Calculated properties

r2SCAN gives Cs2CaMgP2 in P-4m2 a CBM effective mass of 0.34 mₑ.